Calculated properties

Formula, System, Functional, "Mean distance from N to 4 In neighbours (for the defect's N, 64-site cell, one k-point) [Å]"
zincblende indium(III) phosphide, "substitutional N on the P site, 0 charge state, Td symmetry", HSE06 at r2SCAN's lattice, 2.257